Ru at the Σ11 (113)[1-10] symmetric tilt grain boundary in fcc Rh (substituting for Rh, 2.78 solute atoms per nm²) was studied in r²SCAN (remark: the solute's site lies off the boundary plane), where its nearest-neighbor Ru-Rh distance (shortest) equals 2.62 Å, its ruthenium solute charge by Bader partitioning equals 0.24 e and its normal expansion relative to the clean grain boundary equals -0.01 Å.